{"formula": "glassy InGaZnO4", "case": "O atom (bonded to 2 In and 1 Ga; 3.42 Å from the defect) at an O vacancy holding two H (charge +2; as one H on metal and a hydroxyl; the missing O was bonded to 1 In and 2 Ga; nearest metals Ga at 1.9 Å, Ga at 2.1 Å, In at 2.3 Å, Zn at 2.9 Å and Zn at 3.1 Å)", "xc": "LAK on r2SCAN geometries", "remark": "such values missed their lab check; a learned potential made the glass; includes a lasting rearrangement of the glass", "¹⁷O quadrupole coupling constant (C_Q) [MHz]": 3.96}
{"formula": "amorphous In-Ga-Zn oxide (In:Ga:Zn = 2:1:2)", "case": "O atom (bonded to 2 Ga and 2 Zn; 3.29 Å from the defect) at interstitial H (charge -1; as a hydroxyl; nearest metals Zn at 2.5 Å, In at 2.6 Å, Ga at 2.6 Å, Zn at 2.6 Å and Zn at 2.7 Å)", "xc": "LAK on r2SCAN geometries", "remark": "such values missed their lab check; a learned potential made the glass; it may ionize in a larger cell; metals trap two of the electrons, and in HSE06 such forms are almost never as stable as charge +1", "¹⁷O quadrupole coupling constant (C_Q) [MHz]": 3.85}
{"formula": "amorphous In-Ga-Zn oxide (In:Ga:Zn = 3:1:1)", "case": "O atom (bonded to 4 In; 3.67 Å from the defect) at an O vacancy (charge 0; the missing O was bonded to 1 In and 2 Ga; nearest metals Ga at 1.6 Å, In at 1.7 Å, Ga at 2.4 Å, Zn at 2.6 Å and In at 3.4 Å)", "xc": "r2SCAN meta-GGA", "remark": "such values missed their lab check; a learned potential made the glass", "¹⁷O quadrupole coupling constant (C_Q) [MHz]": -1.66, "ηQ": 0.87}
{"formula": "amorphous indium gallium oxide with an atomic In:Ga ratio of 3:1", "case": "O atom (bonded to 2 In and 1 Ga; 2.35 Å from the defect) at an O vacancy holding one H (charge +1; as H on metal; the missing O was bonded to 3 In and 1 Ga; nearest metals Ga at 1.7 Å, In at 2.2 Å, In at 2.5 Å, Ga at 3.3 Å and In at 3.4 Å)", "xc": "HSE06 on r2SCAN geometries", "remark": "such values missed their lab check; a learned potential made the glass", "¹⁷O quadrupole coupling constant (C_Q) [MHz]": 5.95}
{"formula": "a-In–Ga–Zn–O with cation ratio In:Ga:Zn = 1:4:1", "case": "O atom (bonded to 1 In and 2 Ga; 2.78 Å from the defect) at an O vacancy (charge +2; the missing O was bonded to 1 In and 2 Ga; nearest metals In at 2.2 Å, Ga at 2.7 Å, Ga at 2.8 Å, In at 3.3 Å and Ga at 3.5 Å)", "xc": "LAK on r2SCAN geometries", "remark": "such values missed their lab check; a learned potential made the glass", "¹⁷O quadrupole coupling constant (C_Q) [MHz]": -4.22}
{"formula": "amorphous indium zinc oxide with an atomic In:Zn ratio of 1:5", "case": "O atom (bonded to 1 In and 4 Zn; to 4 Zn without the defect; 3.43 Å from the defect) at an O vacancy holding one H (charge -1; as H on metal; the missing O was bonded to 4 Zn; nearest metals Zn at 1.8 Å, Zn at 1.9 Å, Zn at 2.4 Å, Zn at 2.6 Å and Zn at 3.2 Å)", "xc": "HSE06 on r2SCAN geometries", "remark": "such values missed their lab check; a learned potential made the glass; it may ionize in a larger cell; metals trap two of the electrons, and in HSE06 such forms are almost never as stable as charge +1", "¹⁷O quadrupole coupling constant (C_Q) [MHz]": 1.24}
{"formula": "amorphous indium zinc oxide with an atomic In:Zn ratio of 1:3", "case": "O atom (bonded to 4 Zn; 3.64 Å from the defect) at interstitial H (charge -1; as a hydroxyl; nearest metals Zn at 2.2 Å, Zn at 2.4 Å, Zn at 2.4 Å, In at 2.6 Å and Zn at 2.7 Å)", "xc": "HSE06 on r2SCAN geometries", "remark": "such values missed their lab check; a learned potential made the glass; it may ionize in a larger cell; metals trap two of the electrons, and in HSE06 such forms are almost never as stable as charge +1; includes a lasting rearrangement of the glass", "¹⁷O quadrupole coupling constant (C_Q) [MHz]": -1.84}
{"formula": "a-In–Ga–Zn–O with cation ratio In:Ga:Zn = 1:1:2", "case": "O atom (bonded to 1 In, 1 Ga and 2 Zn; 3.24 Å from the defect) at interstitial H (charge +1; as a hydroxyl; nearest metals Zn at 2.5 Å, Zn at 2.6 Å, In at 2.7 Å, In at 2.8 Å and Ga at 2.9 Å)", "xc": "LAK on r2SCAN geometries", "remark": "such values missed their lab check; a learned potential made the glass; includes a lasting rearrangement of the glass", "¹⁷O quadrupole coupling constant (C_Q) [MHz]": 2.51}
{"formula": "a-In–Ga–Zn–O with cation ratio In:Ga:Zn = 1:3:2", "case": "O atom (bonded to 2 In and 2 Ga; 3.69 Å from the defect) at interstitial H (charge +1; as a hydroxyl; nearest metals Ga at 2.5 Å, Zn at 2.7 Å, In at 2.8 Å, Ga at 3.4 Å and Ga at 3.4 Å)", "xc": "HSE06 on r2SCAN geometries", "remark": "such values missed their lab check; a learned potential made the glass", "¹⁷O quadrupole coupling constant (C_Q) [MHz]": 1.49}
{"formula": "amorphous indium gallium oxide with an atomic In:Ga ratio of 1:5", "case": "O atom (bonded to 3 Ga; 2.63 Å from the defect) at interstitial H (charge +1; as a hydroxyl; nearest metals Ga at 2.4 Å, Ga at 2.6 Å, In at 2.7 Å, Ga at 2.9 Å and Ga at 3.6 Å)", "xc": "HSE06 on r2SCAN geometries", "remark": "such values missed their lab check; a learned potential made the glass", "¹⁷O quadrupole coupling constant (C_Q) [MHz]": 4.52}
{"formula": "a-In–Ga–Zn–O with cation ratio In:Ga:Zn = 5:1:6", "case": "O atom (bonded to 1 Ga and 2 Zn; 3.47 Å from the defect) at an O vacancy (charge 0; the missing O was bonded to 1 In and 3 Zn; nearest metals In at 1.5 Å, Zn at 1.8 Å, Zn at 1.9 Å, Zn at 2.6 Å and Zn at 3.0 Å)", "xc": "r2SCAN meta-GGA", "remark": "such values missed their lab check; a learned potential made the glass", "¹⁷O quadrupole coupling constant (C_Q) [MHz]": -3.13, "ηQ": 0.81}
{"formula": "a-In–Ga–Zn–O with cation ratio In:Ga:Zn = 4:1:1", "case": "O atom (bonded to 3 In and 1 Zn; 3.70 Å from the defect) at an O vacancy holding one H (charge -1; as H on metal; the missing O was bonded to 3 In and 1 Zn; nearest metals Zn at 1.6 Å, In at 2.1 Å, In at 2.2 Å, In at 3.6 Å and In at 3.7 Å)", "xc": "HSE06 on r2SCAN geometries", "remark": "such values missed their lab check; a learned potential made the glass; it may ionize in a larger cell; metals trap two of the electrons, and in HSE06 such forms are almost never as stable as charge +1; includes a lasting rearrangement of the glass", "¹⁷O quadrupole coupling constant (C_Q) [MHz]": -3.34}
{"formula": "glassy In2O3", "case": "O atom (bonded to 4 In; 3.65 Å from the defect) at an O vacancy holding one H (charge +1; as H on metal; the missing O was bonded to 4 In; nearest metals In at 2.2 Å, In at 2.2 Å, In at 2.4 Å, In at 2.6 Å and In at 3.6 Å)", "xc": "LAK on r2SCAN geometries", "remark": "such values missed their lab check; a learned potential made the glass; includes a lasting rearrangement of the glass", "¹⁷O quadrupole coupling constant (C_Q) [MHz]": -1.57}
{"formula": "a-In–Ga–Zn–O with cation ratio In:Ga:Zn = 3:1:2", "case": "O atom (bonded to 2 In and 1 Ga; 3.61 Å from the defect) at an O vacancy holding one H (charge +1; as H on metal; the missing O was bonded to 2 In and 2 Zn; nearest metals Zn at 1.8 Å, In at 2.1 Å, In at 2.5 Å, Zn at 2.6 Å and In at 3.1 Å)", "xc": "HSE06 on r2SCAN geometries", "remark": "such values missed their lab check; a learned potential made the glass", "¹⁷O quadrupole coupling constant (C_Q) [MHz]": 4.86}
{"formula": "amorphous gallium zinc oxide with an atomic Ga:Zn ratio of 5:1", "case": "O atom (bonded to 3 Ga at 1.81 to 1.95 Å), pristine structure from quench run 2", "xc": "HSE06 on r2SCAN geometries", "remark": "such values missed their lab check; a learned potential made the glass", "¹⁷O quadrupole coupling constant (C_Q) [MHz]": 4.25}
{"formula": "amorphous In-Ga-Zn oxide (In:Ga:Zn = 2:1:1)", "case": "O atom (bonded to 3 In and 1 Ga; 2.60 Å from the defect) at an O vacancy holding two H (charge +2; as one H on metal and a hydroxyl; the missing O was bonded to 3 In and 1 Zn; nearest metals Zn at 1.8 Å, In at 2.1 Å, In at 2.4 Å, In at 2.4 Å and Ga at 3.8 Å)", "xc": "HSE06 on r2SCAN geometries", "remark": "such values missed their lab check; a learned potential made the glass", "¹⁷O quadrupole coupling constant (C_Q) [MHz]": 2.47}